Calculated properties

Formula	Case	Method	Remark	Stable charge across the gap of GaAs [e]
an O vacancy near the interface of Al2O3 on As-terminated GaAs(001)	2.5 Å into the amorphous Al2O3 from interface 1, the upper As-terminated (001) face of GaAs against Al2O3, at a site bonded to 3 Al	r2SCAN	one site in one model; shallow levels aren't counted	0.00